Task: estimate the HSE06 + spin-orbit coupling result for AlAs0.8125Sb0.1875/In0.3125Ga0.6875As on In0.75Ga0.25P(001).
Answer: conduction band offset E_c(In₀.₃₁₂₅Ga₀.₆₈₇₅As) − E_c(AlAs₀.₈₁₂₅Sb₀.₁₈₇₅) -0.543 eV, valence band offset E_v(AlAs₀.₈₁₂₅Sb₀.₁₈₇₅) − E_v(In₀.₃₁₂₅Ga₀.₆₈₇₅As) -0.198 eV, calculated E_g(AlAs₀.₈₁₂₅Sb₀.₁₈₇₅) 1.53 eV and calculated E_g(In₀.₃₁₂₅Ga₀.₆₈₇₅As) 0.787 eV

Q: What does r2SCAN+rVV10 give for Sn(100) on a Po(110) substrate, lattice match 3?
A: The W_sep is 0.757 J m-2, the shortest distance across the interface is 3.10 angstrom and the interfacial contact potential is -0.505 eV.